Simulation summary

With r2SCAN on r2SCAN+rVV10 geometries, we obtain for an S atom (bonded to H and C, and to Si of the surface) of intact adsorbed EtSH on bare Si(100) in the p(2×2) buckled-dimer reconstruction (adsorbed at an areal density of 0.85/nm²) (remark: at best metastable, as a reacted form is lower) a Bader atomic charge q(S) in the electronic ground state of -0.21 e, a Bader charge of S with the core hole (hole charge included) of -0.22 e and a number of electrons gained by the adsorbate on core-hole formation from Bader analysis, which overestimates the charge transfer of 0.45.